Within r2SCAN molecular dynamics, one impact of a neutral 25 eV Ar atom on 4H-SiC(0001), with one H on each top Si atom (incident along the normal, aimed at a point 0.1 Å from the highest Si atom, on a line that passes 0.10 Å from H 1.5 Å above the top and 0.10 Å from Si at the top, slab at 0 K) (remark: one trajectory, not a mean) is found to have a kinetic energy of the atoms that stay (at the run's end, after 287 fs) of 4.30 eV, a gain in potential energy (at the run's end, after 287 fs) of 9.62 eV and an energy carried off by the damping that stands for the surrounding solid (at the run's end, after 287 fs) of 5.21 eV.
Within HSE06 on r2SCAN geometries, an O atom (bonded to 2 Ga and 1 Zn; 3.35 Å from the defect) at interstitial H (charge -1; as H on metal; nearest metals Zn at 1.7 Å, Ga at 2.0 Å, In at 2.2 Å, In at 2.3 Å and Zn at 2.9 Å) in amorphous phase of In-Ga-Zn-O with 2:3:1 cation stoichiometry (remark: such values missed their lab check; a learned potential made the glass; usually not the lowest form at this charge) is found to have a quadrupole coupling C_Q of ¹⁷O of 4.86 MHz.
The (Ca_{Y} + Al_{Y}) complex in cubic yttria (charge 0, spin 1/2, on the Y site with 6 O at a mean 2.28 Å and the Y site with 6 O at a mean 2.28 Å, about C1 symmetry, nucleus: Y with 6 O at 2.22 to 2.40 Å, 2.22 Å from the atom with the most spin) was studied in DD-PBE0 on HSE06 geometries (remark: a lower, rearranged state exists; the isotropic part lacks core polarization), where its isotropic ⁸⁹Y hyperfine coupling a equals 9.35 MHz and its axial ⁸⁹Y hyperfine coupling b (A∥ = a + 2b) equals 0.22 MHz.
An F atom (in a molecule with no bond to the surface; bonded to Si; accepting an H bond from O) of intact adsorbed SiMe3F on non-crystalline SiO2 carrying 4.1 OH per nm² of surface (surface concentration Γ = 0.69 nm⁻²) was studied in r2SCAN+rVV10 (remark: one small patch, and a learned potential made the glass; the surface is metastable, as it has a lower form), where its bond length F-Si equals 1.65 Å, its hydrogen-bond length from H to its acceptor (accepted from O) equals 1.92 Å and its height above the adsorbate-free surface's top heavy atom equals -0.6 Å.